Calculated properties

compound & symmetry & method & hole mass (harmonic mean over directions) [m_e] & energy relative to the I-4 order [meV/atom] \\
\hline
Li2ZnGeS4 & Ama2, No. 40 & DFT-PBEsol & 0.759 & 14.96 \\